Calculated properties

At the r²SCAN level, La₂Pd₅ intermetallic [#66] shows an imaginary part of the interband dielectric function at 3 eV of 15 and an imaginary part of the interband dielectric function at 5 eV of 10. At the r2SCAN+U level, TaWO₅ (tantalum tungsten oxide) [#15] shows an elastic tensor component C11 of 580 GPa, an elastic tensor component C12 of 63.3 GPa, an elastic tensor component C13 of 144 GPa, an elastic tensor component C22 of 499 GPa, an elastic tensor component C23 of 165 GPa and an elastic tensor component C33 of 297 GPa.